| Crystal | Space group | Case | Method | Remark | Result |
|---|---|---|---|---|---|
| BeFe2Si | Fm-3m | - | r²SCAN | - | ΔH_f -0.13 eV per atom |
| TiNb3CN3 | P3m1 | +1.6% isotropic strain within the (0001) plane | HSE06 | - | N(E) within ~0.2 eV of E_F 0.343 states/eV per atom |
| In2GaTe2S | P4mm | pressurized to 4 GPa | LDA | - | N(E) within ~0.2 eV of E_F 0.431 states/eV per atom |
| Ge13SiC2 | Cm | -1% [001] uniaxial strain | HISS | - | E_strain 1.087 meV per atom; axial stress under uniaxial loading (tensile positive) -1.511 GPa |
| AuAgSi4P4 | P2/c | - | PET-OMat-S (machine-learned potential) | - | wavenumber of the lowest-lying optical phonon at the Brillouin zone centre (negative if imaginary) 22.00 cm⁻¹ |
| La2SeO5 | Aem2 | - | HSE06+D3(BJ) | - | calculated direct gap E_g,dir 4.915 eV |
| Hf2TiSiC4 | P3m1 | ordered P3m1 structure with 30% unlike-atom pairs | vdW-DF-cx | doubtful: it includes the strain energy of another functional's geometry | energy relative to the P3m1 ordering with 20% unlike pairs -17.26 meV per atom |
| dicobalt silicide | Fm-3m | - | r²SCAN | - | magnetization M 0.31 μB per atom |